First-principles data

formula	space group	system	functional	result
Ti2CSi	Pmn21	(100) surface, 6.0 Å film	PET-OMat-S (machine-learned potential)	surface energy per unit area 1.9 J/m²
B20 MnSi	P213	Zn substituting for Si, 25% Zn	PBEsol	lattice parameter a 4.526 Å; avg. dopant–NN distance (13 neighbors) 2.602 Å